* orthorhombic Ba2InP2 [Cmc21], +1.5% biaxial strain in the (001) plane: r²SCAN cell parameter a 4.397 angstrom, length of lattice vector b 16.79 angstrom, c-axis lattice parameter 8.926 angstrom, density 4.551 g/cm^3, mean nearest-neighbour distance 2.886 angstrom, shortest P–neighbor distance in the first coordination shell 2.606 angstrom
* orthorhombic Zr4Ga3Al [Pmm2]: r²SCAN cell parameter a 3.843 angstrom, length of lattice vector b 3.944 angstrom, c-axis lattice parameter 10.26 angstrom, density 6.416 g/cm^3, mean nearest-neighbour distance 2.677 angstrom
* RuCo3Si8 [Cmmm], at 12 GPa: r²SCAN cell parameter a 7.439 angstrom, length of lattice vector b 10.79 angstrom, c-axis lattice parameter 3.706 angstrom, density 5.609 g/cm^3, mean nearest-neighbour distance 2.263 angstrom, shortest Ru–neighbor distance in the first coordination shell 2.371 angstrom
* Cu2GeTe3 [Cc]: r²SCAN cell parameter a 7.312 angstrom, length of lattice vector b 12.69 angstrom, c-axis lattice parameter 7.349 angstrom, density 6.016 g/cm^3, mean nearest-neighbour distance 2.563 angstrom, angle between the a and c axes of the conventional cell 109.4 ° [experiment: Cu2GeTe3 (phase not stated): density = 5.92 g/cm³]
* tetragonal MnCo3 [P4/mmm]: PBEsol (remark: doubtful) cell parameter a 2.801 angstrom, c-axis lattice parameter 11.13 angstrom
* orthorhombic Ga6AlPSb6 [Imm2]: HSE06 cell parameter a 4.275 angstrom, length of lattice vector b 29.94 angstrom, c-axis lattice parameter 6.029 angstrom, density 5.194 g/cm^3, mean nearest-neighbour distance 2.575 angstrom, shortest P–neighbor distance in the first coordination shell 2.401 angstrom
* tetragonal AgAlSiS4 [I-4]: HSE06 cell parameter a 5.748 angstrom, c-axis lattice parameter 9.428 angstrom, density 3.104 g/cm^3, mean nearest-neighbour distance 2.209 angstrom
* trigonal BaGdO6I [P312]: PBEsol cell parameter a 5.676 angstrom, c-axis lattice parameter 5.434 angstrom, density 5.668 g/cm^3, mean nearest-neighbour distance 2.031 angstrom
* monoclinic Nb2WRu4Co [C2/m]: r²SCAN cell parameter a 7.535 angstrom, length of lattice vector b 7.852 angstrom, c-axis lattice parameter 5.422 angstrom, density 11.94 g/cm^3, mean nearest-neighbour distance 2.711 angstrom, angle between the a and c axes of the conventional cell 133.7 °
* Co7Ir [I4/mmm]: r²SCAN cell parameter a 4.001 angstrom, c-axis lattice parameter 11.54 angstrom, density 10.87 g/cm^3, mean nearest-neighbour distance 2.441 angstrom
* orthorhombic Ba4Ni [Fdd2], +2% biaxial strain in the (001) plane: r²SCAN cell parameter a 15.18 angstrom, length of lattice vector b 15.55 angstrom, c-axis lattice parameter 9.002 angstrom, density 3.800 g/cm^3, largest Ni–ligand distance in the first coordination shell 3.219 angstrom, ε_⊥ (normal to the (001) plane) -1.388 %
* hexagonal ErAgIn [P-62m]: PBEsol (remark: doubtful: the differences between the cells may be largely numerical noise or rounding) cell parameter a 7.295 angstrom, c-axis lattice parameter 4.511 angstrom
* RhCu2Al4 [Cmmm], -2% biaxial strain in the (001) plane: r²SCAN cell parameter a 5.957 angstrom, length of lattice vector b 7.931 angstrom, c-axis lattice parameter 4.118 angstrom, density 5.769 g/cm^3, mean nearest-neighbour distance 2.480 angstrom, shortest Cu–neighbor distance in the first coordination shell 2.480 angstrom
* orthorhombic ScTaO4 [Cmmm]: PBEsol cell parameter a 6.660 angstrom, length of lattice vector b 6.852 angstrom, c-axis lattice parameter 3.112 angstrom, density 6.780 g/cm^3, mean nearest-neighbour distance 1.997 angstrom, shortest Sc–neighbor distance in the first coordination shell 2.074 angstrom
* orthorhombic VTe3 [Cmcm], at 0.5 GPa: r2SCAN+D3(BJ) cell parameter a 3.523 angstrom, length of lattice vector b 13.09 angstrom, c-axis lattice parameter 8.430 angstrom, density 7.411 g/cm^3, mean nearest-neighbour distance 2.726 angstrom, shortest V–neighbor distance in the first coordination shell 2.678 angstrom
* monoclinic RbKOsO2F4 [Cm], at 12 GPa: HSE06 cell parameter a 9.340 angstrom, length of lattice vector b 5.742 angstrom, c-axis lattice parameter 4.360 angstrom, density 6.005 g/cm^3, mean nearest-neighbour distance 2.033 angstrom, shortest K–neighbor distance in the first coordination shell 2.625 angstrom